Calculated properties

CaMg2PBi (P3m1) / PBE0@PBE / theoretical smallest direct gap: 1.904 eV